DFT results

Crystal  System  Theory  Remark  Result
amorphous In-Ga-Zn oxide (In:Ga:Zn = 1:2:1)  O atom (bonded to 1 In, 1 Ga and 2 Zn; 3.45 Å from the defect) at interstitial H (charge +1; as a hydroxyl; nearest metals Ga at 2.5 Å, In at 2.7 Å, Zn at 2.7 Å, In at 2.9 Å and Ga at 2.9 Å)  HSE06 on r²SCAN geometries  such values missed their lab check; a learned potential made the glass  ¹⁷O QCC (C_Q) 2.23 MHz
amorphous In-Ga-Zn-O (In:Ga:Zn = 1:1:2)  O atom (bonded to 1 In, 1 Ga and 2 Zn; 3.59 Å from the defect) at interstitial H (charge -1; as H on metal; nearest metals Zn at 1.7 Å, Ga at 1.7 Å, Zn at 2.9 Å, Zn at 3.0 Å and In at 3.3 Å)  r²SCAN  such values missed their lab check; a learned potential made the glass; usually not the lowest form at this charge; includes a lasting rearrangement of the glass  ¹⁷O QCC (C_Q) -1.55 MHz; EFG asymmetry parameter η 0.69
amorphous In-Ga-Zn-O (In:Ga:Zn = 4:2:3)  O atom (bonded to 1 In, 1 Ga and 1 Zn; 3.48 Å from the defect) at an O vacancy holding one H (charge +1; as H on metal; the missing O was bonded to 2 In and 2 Zn; nearest metals In at 2.0 Å, Zn at 2.2 Å, In at 2.3 Å, Zn at 2.6 Å and In at 3.4 Å)  LAK on r²SCAN geometries  such values missed their lab check; a learned potential made the glass  ¹⁷O QCC (C_Q) 4.54 MHz
amorphous In-Ga-Zn oxide (In:Ga:Zn = 2:1:2)  O atom (bonded to 2 In and 2 Zn; to 2 In and 1 Zn without the defect; 2.94 Å from the defect) at an O vacancy holding two H (charge +2; as one H on metal and a hydroxyl; the missing O was bonded to 1 In, 1 Ga and 2 Zn; nearest metals Zn at 1.8 Å, Zn at 2.0 Å, Ga at 2.2 Å, In at 2.9 Å and Zn at 3.3 Å)  HSE06 on r²SCAN geometries  such values missed their lab check; a learned potential made the glass  ¹⁷O QCC (C_Q) 3.37 MHz
amorphous Ga-Zn oxide (Ga:Zn = 5:1)  O atom (bonded to 2 Ga and 1 Zn; 3.10 Å from the defect) at an O vacancy holding one H (charge -1; as H on metal; the missing O was bonded to 2 Ga and 2 Zn; nearest metals Ga at 1.4 Å, Ga at 1.7 Å, Ga at 2.1 Å, Ga at 3.0 Å and Ga at 3.6 Å)  r²SCAN  such values missed their lab check; a learned potential made the glass; metals trap two of the electrons, and in HSE06 such forms are almost never as stable as charge +1  ¹⁷O QCC (C_Q) 5.93 MHz; EFG asymmetry parameter η 0.52
amorphous InGaZnO4 with a low mass density of 5.53 g cm⁻³  O atom (bonded to 1 In, 1 Ga and 1 Zn at 1.83 to 2.23 Å), pristine, quenched model 3  r²SCAN with semicore states  such values missed their lab check; a learned potential made the glass  ¹⁷O QCC (C_Q) -3.39 MHz
amorphous In-Ga-Zn oxide (In:Ga:Zn = 10:1:1)  O atom (bonded to 4 In; 3.73 Å from the defect) at an O vacancy (charge +2; the missing O was bonded to 3 In; nearest metals In at 2.3 Å, In at 2.3 Å, In at 2.5 Å, In at 3.1 Å and In at 3.2 Å)  r²SCAN  such values missed their lab check; a learned potential made the glass  ¹⁷O QCC (C_Q) -2.53 MHz; EFG asymmetry parameter η 0.52
amorphous In-Ga-Zn-O (In:Ga:Zn = 1:1:4)  O atom (bonded to 1 In, 1 Ga and 2 Zn; to 1 Ga and 2 Zn without the defect; 3.86 Å from the defect) at interstitial H (charge +1; as a hydroxyl; nearest metals Zn at 2.3 Å, Zn at 2.4 Å, Zn at 2.4 Å, In at 2.5 Å and Zn at 2.6 Å)  r²SCAN  such values missed their lab check; a learned potential made the glass; includes a lasting rearrangement of the glass  ¹⁷O QCC (C_Q) 3.60 MHz; EFG asymmetry parameter η 0.58
amorphous indium-zinc oxide (1:5 In:Zn)  O atom (bonded to 1 In and 3 Zn; 2.94 Å from the defect) (the higher in coupling of 2 such) at an O vacancy (charge 0; the missing O was bonded to 1 In and 4 Zn; nearest metals Zn at 1.7 Å, Zn at 1.7 Å, In at 2.3 Å, Zn at 2.3 Å and Zn at 2.4 Å)  LAK on r²SCAN geometries  such values missed their lab check; a learned potential made the glass; it may ionize in a larger cell  ¹⁷O QCC (C_Q) 1.33 MHz
amorphous form of In2O3  O atom (bonded to 3 In at 2.23 to 2.25 Å), pristine, quenched model 4  r²SCAN  such values missed their lab check; a learned potential made the glass  ¹⁷O QCC (C_Q) 2.94 MHz; EFG asymmetry parameter η 0.87
amorphous In-Ga-Zn-O (In:Ga:Zn = 4:1:1)  O atom (bonded to 3 In and 1 Zn at 2.06 to 2.34 Å), pristine, quenched model 3  r²SCAN  such values missed their lab check; a learned potential made the glass; the sign means little, as η is near 1  ¹⁷O QCC (C_Q) -2.01 MHz; EFG asymmetry parameter η 0.98
amorphous In-Ga-Zn oxide (In:Ga:Zn = 2:1:3)  O atom (bonded to 3 In; to 4 In without the defect; 2.44 Å from the defect) at interstitial H (charge -1; as H on metal; nearest metals In at 1.8 Å, In at 2.5 Å, In at 2.9 Å, In at 3.2 Å and Zn at 3.3 Å)  r²SCAN  such values missed their lab check; a learned potential made the glass; usually not the lowest form at this charge  ¹⁷O QCC (C_Q) 5.24 MHz; EFG asymmetry parameter η 0.52
amorphous indium-zinc oxide (1:2 In:Zn)  O atom (bonded to 2 In and 2 Zn at 1.99 to 2.24 Å), pristine, quenched model 2  LAK on r²SCAN geometries  such values missed their lab check; a learned potential made the glass  ¹⁷O QCC (C_Q) 2.34 MHz
amorphous In-Ga-Zn-O (In:Ga:Zn = 2:3:1)  O atom (bonded to 3 In and 1 Zn at 2.00 to 2.23 Å), pristine, quenched model 1  LAK on r²SCAN geometries  such values missed their lab check; a learned potential made the glass  ¹⁷O QCC (C_Q) 2.25 MHz
amorphous indium-gallium oxide (1:1 In:Ga)  O atom (neighbours In at 2.17 Å (which has 6 O), In at 2.18 Å (6 O), In at 2.20 Å (5 O), In at 2.24 Å (4 O); 3.14 Å from the defect) at an O vacancy holding one H (charge -1; as H on metal; the missing O was bonded to 4 In; nearest metals In at 2.1 Å, In at 2.3 Å, In at 2.3 Å, In at 2.6 Å and Ga at 3.1 Å)  r²SCAN  such values missed their lab check; a learned potential made the glass; it may ionize in a larger cell; metals trap two of the electrons, and in HSE06 such forms are almost never as stable as charge +1  ¹⁷O QCC (C_Q) -1.53 MHz; EFG asymmetry parameter η 0.65
amorphous gallium-zinc oxide (2:1 Ga:Zn)  O atom (bonded to 3 Ga; 2.90 Å from the defect) at an O vacancy (charge 0; the missing O was bonded to 2 Ga and 2 Zn; nearest metals Ga at 1.4 Å, Ga at 1.6 Å, Zn at 2.1 Å, Zn at 2.6 Å and Ga at 3.4 Å)  r²SCAN  such values missed their lab check; a learned potential made the glass  ¹⁷O QCC (C_Q) 5.42 MHz; EFG asymmetry parameter η 0.25
amorphous In-Ga-Zn-O (In:Ga:Zn = 3:2:1)  O atom (bonded to 1 In and 2 Ga; 3.04 Å from the defect) at an O vacancy holding one H (charge +1; as H on metal; the missing O was bonded to 2 In, 1 Ga and 1 Zn; nearest metals Ga at 1.9 Å, Zn at 2.5 Å, In at 2.7 Å, In at 3.1 Å and In at 3.6 Å)  HSE06 on r²SCAN geometries  such values missed their lab check; a learned potential made the glass; the sign means little, as η is near 1  ¹⁷O QCC (C_Q) 4.14 MHz
amorphous In-Ga-Zn-O (In:Ga:Zn = 1:3:6)  O atom (bonded to 2 In, 1 Ga and 1 Zn; 3.26 Å from the defect) at an O vacancy (charge +2; the missing O was bonded to 1 In, 2 Ga and 1 Zn; nearest metals Zn at 2.3 Å, In at 2.6 Å, Ga at 2.8 Å, Ga at 2.9 Å and Ga at 3.1 Å)  LAK on r²SCAN geometries  such values missed their lab check; a learned potential made the glass; the sign means little, as η is near 1  ¹⁷O QCC (C_Q) -3.27 MHz
amorphous In-Ga-Zn-O (In:Ga:Zn = 2:2:1)  O atom (bonded to 2 In, 1 Ga and 1 Zn at 1.91 to 2.54 Å), pristine, quenched model 3  r²SCAN with semicore states  such values missed their lab check; a learned potential made the glass  ¹⁷O QCC (C_Q) 3.87 MHz
amorphous In-Ga oxide (In:Ga = 3:1)  O atom (bonded to 2 In and 1 Ga; to 3 In and 1 Ga without the defect; 2.95 Å from the defect) at an O vacancy (charge +2; the missing O was bonded to 2 In and 1 Ga; nearest metals In at 2.4 Å, In at 2.5 Å, Ga at 3.0 Å, In at 3.2 Å and Ga at 3.4 Å)  LAK on r²SCAN geometries  such values missed their lab check; a learned potential made the glass  ¹⁷O QCC (C_Q) 3.70 MHz
amorphous form of Ga2O3  O atom (bonded to 3 Ga; 3.96 Å from the defect) at an O vacancy holding two H (charge +2; as one H on metal and a hydroxyl; the missing O was bonded to 4 Ga; nearest metals Ga at 1.8 Å, Ga at 2.1 Å, Ga at 2.2 Å, Ga at 2.4 Å and Ga at 3.3 Å)  HSE06 on r²SCAN geometries  such values missed their lab check; a learned potential made the glass  ¹⁷O QCC (C_Q) 5.32 MHz
amorphous In-Ga-Zn oxide (In:Ga:Zn = 5:1:6)  O atom (bonded to 2 In and 2 Zn; 3.70 Å from the defect) at interstitial H (charge +1; as a hydroxyl; nearest metals In at 2.6 Å, In at 2.6 Å, In at 2.7 Å, In at 2.8 Å and Zn at 3.5 Å)  HSE06 on r²SCAN geometries  such values missed their lab check; a learned potential made the glass; includes a lasting rearrangement of the glass  ¹⁷O QCC (C_Q) -1.98 MHz
amorphous In-Ga-Zn oxide (In:Ga:Zn = 3:1:2)  O atom (bonded to 3 In; 3.32 Å from the defect) at interstitial H (charge +1; as a hydroxyl; nearest metals In at 2.6 Å, In at 2.6 Å, In at 2.7 Å, Ga at 2.8 Å and Ga at 2.9 Å)  LAK on r²SCAN geometries  such values missed their lab check; a learned potential made the glass  ¹⁷O QCC (C_Q) 4.10 MHz
amorphous In-Ga-Zn-O (In:Ga:Zn = 5:1:3)  O atom (bonded to 2 In and 2 Zn; 2.83 Å from the defect) at an O vacancy holding two H (charge +2; as one H on metal and a hydroxyl; the missing O was bonded to 3 In and 1 Zn; nearest metals In at 2.1 Å, In at 2.1 Å, In at 2.6 Å, Zn at 2.7 Å and In at 3.6 Å)  HSE06 on r²SCAN geometries  such values missed their lab check; a learned potential made the glass; includes a lasting rearrangement of the glass  ¹⁷O QCC (C_Q) 2.63 MHz
amorphous indium-zinc oxide (1:1 In:Zn)  O atom (of a hydroxyl; neighbours Zn at 2.05 Å (which has 4 O), In at 2.11 Å (4 O); H at 0.977 Å; 0.98 Å from the defect) at an O vacancy holding two H (charge +2; as one H on metal and a hydroxyl; the missing O was bonded to 4 In; nearest metals In at 1.9 Å, In at 2.2 Å, In at 2.3 Å, In at 2.3 Å and Zn at 3.5 Å)  LAK on r²SCAN geometries  such values missed their lab check; a learned potential made the glass; the sign means little, as η is near 1  ¹⁷O QCC (C_Q) -5.95 MHz; EFG asymmetry parameter η 0.82
amorphous In-Ga-Zn oxide (In:Ga:Zn = 1:3:2)  O atom (bonded to 2 Ga and 1 Zn at 1.88 to 1.93 Å), defect-free, quenched sample 1  r²SCAN with semicore states  such values missed their lab check; a learned potential made the glass  ¹⁷O QCC (C_Q) 6.01 MHz
amorphous In-Zn oxide (In:Zn = 5:1)  O atom (bonded to 3 In; 3.51 Å from the defect) at an O vacancy (charge +2; the missing O was bonded to 4 In; nearest metals In at 2.3 Å, In at 2.5 Å, In at 2.6 Å, In at 2.7 Å and Zn at 3.2 Å)  HSE06 on r²SCAN geometries  such values missed their lab check; a learned potential made the glass  ¹⁷O QCC (C_Q) 6.37 MHz
amorphous In-Ga-Zn-O (In:Ga:Zn = 2:1:1)  O atom (bonded to 1 In, 1 Ga and 1 Zn; 3.10 Å from the defect) at an O vacancy holding one H (charge -1; as H on metal; the missing O was bonded to 3 In and 1 Zn; nearest metals Zn at 1.9 Å, In at 2.2 Å, In at 2.2 Å, In at 2.8 Å and Zn at 3.5 Å)  HSE06 on r²SCAN geometries  such values missed their lab check; a learned potential made the glass; it may ionize in a larger cell; metals trap two of the electrons, and in HSE06 such forms are almost never as stable as charge +1  ¹⁷O QCC (C_Q) 6.28 MHz
amorphous gallium-zinc oxide (1:2 Ga:Zn)  O atom (bonded to 3 Ga; 2.84 Å from the defect) at interstitial H (charge +1; as a hydroxyl; nearest metals Zn at 2.3 Å, Ga at 2.4 Å, Ga at 2.8 Å, Zn at 3.0 Å and Zn at 3.1 Å)  LAK on r²SCAN geometries  such values missed their lab check; a learned potential made the glass; includes a lasting rearrangement of the glass  ¹⁷O QCC (C_Q) 4.38 MHz
amorphous In-Ga-Zn-O (In:Ga:Zn = 3:1:1)  O atom (bonded to 2 In, 1 Ga and 1 Zn at 1.88 to 2.28 Å) (the lower in coupling of 2 such), pristine, quenched model 2  r²SCAN with semicore states  such values missed their lab check; a learned potential made the glass  ¹⁷O QCC (C_Q) -2.89 MHz
amorphous indium-zinc oxide (1:3 In:Zn)  O atom (bonded to 1 In and 3 Zn at 1.91 to 2.24 Å), pristine, quenched model 4  r²SCAN  such values missed their lab check; a learned potential made the glass; the sign means little, as η is near 1  ¹⁷O QCC (C_Q) -2.17 MHz; EFG asymmetry parameter η 0.93